Task: estimate the r²SCAN result for Ho5Au2Bi in I4/mcm.
Answer: free-carrier plasma frequency 2.23 eV, Fermi-surface rms average of v$_{F}$ 2.48 ×10⁵ m/s, resistivity–mean free path product (ρλ) 26.7 ×10⁻¹⁶ Ω m², minimum plasma energy ħω_p 2.02 eV, ħω_p (max) 2.59 eV and product of bulk resistivity and mean free path (ρ$_{0λ}$) along the optimal axis 21.5 ×10⁻¹⁶ Ω m²

Q: What does r²SCAN give for Sc$_{3}$RhIn$_{3}$Ge$_{2}$ in P-62m?
A: The free-carrier plasma frequency is 2.75 eV, the Fermi-surface rms average of v$_{F}$ is 4.32 ×10⁵ m/s, the resistivity–mean free path product (ρλ) is 28.9 ×10⁻¹⁶ Ω m², the minimum plasma energy ħω_p is 2.69 eV, the ħω_p (max) is 2.86 eV and the product of bulk resistivity and mean free path (ρ$_{0λ}$) along the optimal axis is 23.8 ×10⁻¹⁶ Ω m².

Task: estimate the r²SCAN result for ordered V$_{3}$Sn$_{0.5}$Ge$_{0.5}$ in Amm2.
Answer: free-carrier plasma frequency 2.41 eV, Fermi-surface rms average of v$_{F}$ 2.05 ×10⁵ m/s, resistivity–mean free path product (ρλ) 19.2 ×10⁻¹⁶ Ω m², minimum plasma energy ħω_p 2.07 eV, ħω_p (max) 2.61 eV and product of bulk resistivity and mean free path (ρ$_{0λ}$) along the optimal axis 17.0 ×10⁻¹⁶ Ω m²

Q: What does r²SCAN give for YCo$_{3}$GeB in P6/mmm?
A: The free-carrier plasma frequency is 2.28 eV, the Fermi-surface rms average of v$_{F}$ is 2.73 ×10⁵ m/s, the resistivity–mean free path product (ρλ) is 29.8 ×10⁻¹⁶ Ω m², the minimum plasma energy ħω_p is 1.84 eV, the ħω_p (max) is 2.96 eV and the product of bulk resistivity and mean free path (ρ$_{0λ}$) along the optimal axis is 18.8 ×10⁻¹⁶ Ω m².

Task: estimate the r²SCAN result for IrTeSe2 in P1.
Answer: free-carrier plasma frequency 0.38 eV, Fermi-surface rms average of v$_{F}$ 2.19 ×10⁵ m/s, resistivity–mean free path product (ρλ) 810 ×10⁻¹⁶ Ω m², minimum plasma energy ħω_p 0.18 eV, ħω_p (max) 0.50 eV and product of bulk resistivity and mean free path (ρ$_{0λ}$) along the optimal axis 514 ×10⁻¹⁶ Ω m²

Q: What does r²SCAN give for La$_{5}$Pb$_{3}$C in P6$_{3}$/mcm?
A: The free-carrier plasma frequency is 1.22 eV, the Fermi-surface rms average of v$_{F}$ is 1.50 ×10⁵ m/s, the resistivity–mean free path product (ρλ) is 56.2 ×10⁻¹⁶ Ω m², the minimum plasma energy ħω_p is 0.89 eV, the ħω_p (max) is 1.69 eV and the product of bulk resistivity and mean free path (ρ$_{0λ}$) along the optimal axis is 31.3 ×10⁻¹⁶ Ω m².

Q: What does r²SCAN give for Pd$_{4}$P in Pm?
A: The free-carrier plasma frequency is 2.48 eV, the Fermi-surface rms average of v$_{F}$ is 3.18 ×10⁵ m/s, the resistivity–mean free path product (ρλ) is 27.6 ×10⁻¹⁶ Ω m², the minimum plasma energy ħω_p is 1.83 eV, the ħω_p (max) is 2.84 eV and the product of bulk resistivity and mean free path (ρ$_{0λ}$) along the optimal axis is 22.6 ×10⁻¹⁶ Ω m².

Task: estimate the r2SCAN+rVV10 result for BaLaPdSe$_{3}$ in Cmcm.
Answer: free-carrier plasma frequency 1.77 eV, Fermi-surface rms average of v$_{F}$ 2.16 ×10⁵ m/s, resistivity–mean free path product (ρλ) 36.0 ×10⁻¹⁶ Ω m², minimum plasma energy ħω_p 1.22 eV, ħω_p (max) 2.50 eV and product of bulk resistivity and mean free path (ρ$_{0λ}$) along the optimal axis 19.1 ×10⁻¹⁶ Ω m²

Task: estimate the r²SCAN result for Co$_{14}$IrPt in P4/mmm.
Answer: free-carrier plasma frequency 5.50 eV, Fermi-surface rms average of v$_{F}$ 4.13 ×10⁵ m/s, resistivity–mean free path product (ρλ) 9.12 ×10⁻¹⁶ Ω m², minimum plasma energy ħω_p 5.48 eV, ħω_p (max) 5.51 eV and product of bulk resistivity and mean free path (ρ$_{0λ}$) along the optimal axis 9.08 ×10⁻¹⁶ Ω m²

Q: What does r²SCAN give for Y$_{2}$RuPdAl$_{4}$ in Amm2?
A: The free-carrier plasma frequency is 3.60 eV, the Fermi-surface rms average of v$_{F}$ is 3.98 ×10⁵ m/s, the resistivity–mean free path product (ρλ) is 16.2 ×10⁻¹⁶ Ω m², the minimum plasma energy ħω_p is 3.13 eV, the ħω_p (max) is 4.29 eV and the product of bulk resistivity and mean free path (ρ$_{0λ}$) along the optimal axis is 12.1 ×10⁻¹⁶ Ω m².

Q: What does r²SCAN give for Tl2Cr3S6 in C2/m?
A: The free-carrier plasma frequency is 1.59 eV, the Fermi-surface rms average of v$_{F}$ is 3.97 ×10⁵ m/s, the resistivity–mean free path product (ρλ) is 80.9 ×10⁻¹⁶ Ω m², the minimum plasma energy ħω_p is 1.44 eV, the ħω_p (max) is 1.84 eV and the product of bulk resistivity and mean free path (ρ$_{0λ}$) along the optimal axis is 65.0 ×10⁻¹⁶ Ω m².

Task: estimate the r²SCAN result for Y3RhPt2 in Cmmm.
Answer: free-carrier plasma frequency 5.94 eV, Fermi-surface rms average of v$_{F}$ 7.75 ×10⁵ m/s, resistivity–mean free path product (ρλ) 11.0 ×10⁻¹⁶ Ω m², minimum plasma energy ħω_p 5.88 eV, ħω_p (max) 5.98 eV and product of bulk resistivity and mean free path (ρ$_{0λ}$) along the optimal axis 10.8 ×10⁻¹⁶ Ω m²